Computed values

At the DFT (PBE) level, CrY2Te4 [P2/m, monoclinic] shows a largest atom-resolved magnetic moment of 3.63 μB, a saturation magnetisation μ_0M_s of 0.21 T, a magnitude of the spin polarisation of the Fermi-level density of states of 94 % and a min(E_non-FM) − EFM of 4.5 meV per magnetic atom.
At the HSE06 hybrid DFT level, MoTlCl4 [C2/m, monoclinic] shows a largest atom-resolved magnetic moment of 2.03 μB, a saturation magnetisation μ_0M_s of 0.00 T and a min(E_non-FM) − EFM of -22 meV per magnetic atom.
At the r2SCAN meta-GGA level, ReVMg2O6 [R3, rhombohedral] shows a largest atom-resolved magnetic moment of 1.14 μB, a saturation magnetisation μ_0M_s of 0.00 T and a min(E_non-FM) − EFM of -16.1 meV per magnetic atom.
According to r2SCAN meta-GGA, Zn3Mg6Ce [P6/mmm, hexagonal] (remark: the magnetic order is undecided) has a largest atom-resolved magnetic moment of 1.05 μB, a saturation magnetisation μ_0M_s of 0.00 T, a magnitude of the spin polarisation of the Fermi-level density of states of 0.0 % and a min(E_non-FM) − EFM of -1 meV per magnetic atom.
According to r²SCAN+rVV10, RuOF2 [Cmc21, orthorhombic] has a largest atom-resolved magnetic moment of 0.94 μB, a saturation magnetisation μ_0M_s of 0.00 T and a min(E_non-FM) − EFM of -162 meV per magnetic atom.
According to r²SCAN+rVV10, MnLi2Se2 [Ibam, orthorhombic] has a largest atom-resolved magnetic moment of 4.17 μB, a saturation magnetisation μ_0M_s of 0.00 T and a min(E_non-FM) − EFM of -188 meV per magnetic atom.
At the r²SCAN+U level, V3Cs5F11 [C2/m, monoclinic] shows a largest atom-resolved magnetic moment of 2.21 μB, a saturation magnetisation μ_0M_s of 0.00 T and a min(E_non-FM) − EFM of -77.5 meV per magnetic atom.
At the r²SCAN+U level, WIBr2 [Cc] shows a largest atom-resolved magnetic moment of 2.09 μB, a saturation magnetisation μ_0M_s of 0.00 T and a min(E_non-FM) − EFM of -40 meV per magnetic atom.
According to r2SCAN meta-GGA, GdAuSn [F-43m] has a largest atom-resolved magnetic moment of 7.07 μB, a saturation magnetisation μ_0M_s of 0.00 T and a min(E_non-FM) − EFM of -14 meV per magnetic atom.
At the r²SCAN+U level, Ni2LiKO4 [P21/c, monoclinic] shows a largest atom-resolved magnetic moment of 1.01 μB, a saturation magnetisation μ_0M_s of 0.00 T and a min(E_non-FM) − EFM of -2 meV per magnetic atom.
According to r2SCAN meta-GGA, CsFeZnAs2 [Pmma] has a largest atom-resolved magnetic moment of 2.96 μB, a saturation magnetisation μ_0M_s of 0.00 T, a magnitude of the spin polarisation of the Fermi-level density of states of 0.0 % and a min(E_non-FM) − EFM of -328 meV per magnetic atom.
At the r²SCAN+rVV10 level, Fe2PbCaO6 [C2/m, monoclinic] shows a largest atom-resolved magnetic moment of 3.88 μB, a saturation magnetisation μ_0M_s of 0.00 T and a min(E_non-FM) − EFM of -22 meV per magnetic atom.
According to r²SCAN+U+rVV10, MnCo2ZnO4 [R-3m, rhombohedral] has a largest atom-resolved magnetic moment of 4.20 μB and a saturation magnetisation μ_0M_s of 0.00 T.
According to r2SCAN meta-GGA, PtGdSi [P63/mmc, hexagonal] has a largest atom-resolved magnetic moment of 7.09 μB, a saturation magnetisation μ_0M_s of 0.00 T, a magnitude of the spin polarisation of the Fermi-level density of states of 0.0 % and a min(E_non-FM) − EFM of -2 meV per magnetic atom.
At the r²SCAN+U level, Co3Se4O10Cl2 [C2/m, monoclinic] shows a largest atom-resolved magnetic moment of 2.62 μB, a saturation magnetisation μ_0M_s of 0.12 T and a min(E_non-FM) − EFM of -3 meV per magnetic atom.
According to r²SCAN+rVV10, iron oxybromide (FeOBr) [P21/c, monoclinic] has a largest atom-resolved magnetic moment of 3.53 μB, a saturation magnetisation μ_0M_s of 0.00 T and a min(E_non-FM) − EFM of -284 meV per magnetic atom.
At the r2SCAN meta-GGA level, NpCoAc2O7 [Imma, orthorhombic] shows a largest atom-resolved magnetic moment of 2.53 μB and a saturation magnetisation μ_0M_s of 0.00 T.
According to r²SCAN+U, Co4La2Ba2O11 [Cmmm, orthorhombic] has a largest atom-resolved magnetic moment of 2.60 μB, a saturation magnetisation μ_0M_s of 0.00 T, a magnitude of the spin polarisation of the Fermi-level density of states of 0.0 % and a min(E_non-FM) − EFM of -59 meV per magnetic atom.
At the r2SCAN meta-GGA level, Ir4CeLaP4 [P4mm, tetragonal] shows a largest atom-resolved magnetic moment of 0.66 μB, a saturation magnetisation μ_0M_s of 0.00 T, a magnitude of the spin polarisation of the Fermi-level density of states of 0.0 % and a min(E_non-FM) − EFM of -17 meV per magnetic atom.
According to r2SCAN meta-GGA, Ti3Ru4Rh2Sb3 [P-3m1] has a largest atom-resolved magnetic moment of 0.72 μB, a saturation magnetisation μ_0M_s of 0.31 T, a magnitude of the spin polarisation of the Fermi-level density of states of 93 % and a min(E_non-FM) − EFM of 17 meV per magnetic atom.
According to r²SCAN+rVV10, NbTa2MnS8 [Pmm2, orthorhombic] has a largest atom-resolved magnetic moment of 2.52 μB, a saturation magnetisation μ_0M_s of 0.00 T, a magnitude of the spin polarisation of the Fermi-level density of states of 0.0 % and a min(E_non-FM) − EFM of -76 meV per magnetic atom.
At the r²SCAN+U level, MoBa2F6 [Cmce, orthorhombic] (remark: the magnetic order is undecided) shows a largest atom-resolved magnetic moment of 2.22 μB, a saturation magnetisation μ_0M_s of 0.28 T and a min(E_non-FM) − EFM of 0.0 meV per magnetic atom.
According to r²SCAN+rVV10, CrOF [Pmn21, orthorhombic] has a largest atom-resolved magnetic moment of 2.27 μB, a saturation magnetisation μ_0M_s of 0.00 T and a min(E_non-FM) − EFM of -21 meV per magnetic atom.
At the r2SCAN meta-GGA level, FeBaGe2O6 [I4/mmm, tetragonal] shows a largest atom-resolved magnetic moment of 3.40 μB, a saturation magnetisation μ_0M_s of 0.00 T and a min(E_non-FM) − EFM of -24 meV per magnetic atom.